Within GGA-PBEsol, Y-doped wurtzite AlN (25% of cations replaced), dopants in full columns along [0001] (Al₃₆Y₁₂N₄₈ supercell, zero stress, monodomain) (remark: not checked against measurements) is found to have a stress-form piezoelectric constant (e33) of 1.93 C/m², a stress-form piezoelectric constant (e31) of -0.71 C/m², a stress-form piezoelectric constant (e15) of -0.43 C/m² and an effective piezoelectric stress coefficient e31,f of a clamped film of -1.50 C/m².
Within ωB97X-D3(BJ), gaseous Sb(OH)⁺ (doublet, cation of: hydroxoantimony) is found to have a charge on the Sb atom from Hirshfeld population analysis (HPA) of 1.00 e, a Hirshfeld partial charge of the OH fragment of 0.00 e, a Hirshfeld spin density on Sb of 0.93 and a spin population (Hirshfeld) of the hydroxido ligand of 0.07.
Within LC-ωPBE-D3(BJ)/SMD//B3LYP-D4 with no outer waters, the aqueous conversion of [MoO2(OH)2(H2O)] (distorted trigonal bipyramidal, singlet) to [MoO2(OH)2] (tetrahedral, singlet) (atom balance closed with H2O(liq)) (remark: not checked against measurements) is found to have a change in standard Gibbs free energy at 25 °C of -9.4 kJ/mol.
Within r2SCAN ΔSCF on r2SCAN+rVV10 geometries, a Si atom (in Cl5Si2; bonded to 2 Cl and Si, and to O of the surface) of the adsorbed product of the step O-H* + Si2Cl6 → O-Si(SiCl3)Cl2* + HCl (SiCl3 = trichlorosilyl) on amorphous InGaZnO4 with 6.9 OH per nm² (coverage 0.86 per nm²) (remark: not checked against measurements; one small patch, and a learned potential made the glass; the surface is metastable, as it has a lower form; the product may have lower forms) is found to have a BE(Si 2p3/2) − BE(Si 2p3/2, Si bonded to 3 Cl and Si in Si₂Cl₆ gas) of -1.77 eV, a ΔBE_initial-state(Si 2p3/2) vs. Si bonded to 3 Cl and Si in Si₂Cl₆(g) of -0.91 eV and a Si 2p3/2 BE shift due to final-state effects (ref. Si bound to 3 Cl and Si in Si₂Cl₆ vapour) of -0.86 eV.
Within harmonic transition-state theory on optB88-vdW//rev-vdW-DF2, the reaction CH2CN* → CH2* + CN* on Ni/Si-terminated NiSi(111) (remark: the same calculation in rev-vdW-DF2 missed its lab check on barriers) is found to have a decadic logarithm of the forward rate coefficient in s⁻¹ at 200 °C of -7.6, a decadic logarithm of the forward rate coefficient in s⁻¹ at 300 °C of -4.0, a decadic logarithm of the forward rate coefficient in s⁻¹ at 400 °C of -1.4 and a log10 of the reverse reaction rate per site in s⁻¹ at unit coverages and 300 °C of -2.6.
PHCl₂⁺ → H⁺ + PCl₂ in the gas phase was studied in ωB97M-V//ωB97X-D3(BJ) (remark: not checked against measurements), where its energy change on dissociation at 0 K equals 6.87 eV.
Within HSE, the Mg_Si-O_N complex in β-trisilicon tetranitride (lowest-energy configuration for each charge state) (remark: the supercell may bias an open shell's anisotropy; its two charges lie on unlike sites or axes; not checked against measurements) is found to have a defect level E(0/-1) − Ev, hydrostatic strain with ΔV/V₀ = -1.5% of 0.535 eV, a defect level E(0/-1) − Ev, hydrostatic strain with ΔV/V₀ = +1.5% of 0.554 eV, a Fermi level above EV at which the stable charge state changes between 0 and -1, with -2% biaxial strain in the (001) plane of 0.373 eV, a Fermi level above EV at which the stable charge state changes between 0 and -1, with +2% biaxial strain in the (001) plane of 0.726 eV, a Fermi level above EV at which the stable charge state changes between 0 and -1, for the lowest-energy defect orientation at -1% strain under uniaxial stress along [100] of 0.488 eV and a Fermi level above EV at which the stable charge state changes between 0 and -1, for the lowest-energy defect orientation at +1% strain under uniaxial stress along [100] of 0.540 eV.
a-Al₂O₃/a-In₃GaZn₂O₈ interface with a nearby oxygen vacancy (2.6 Å into the amorphous In3GaZn2O8 from interface 1, total charge 0, reaction: the O vacancy + H2 → 2 H on its cations) was studied in HISS (remark: one path at one site in one model; not checked against measurements), where its reverse activation energy equals 1.18 eV.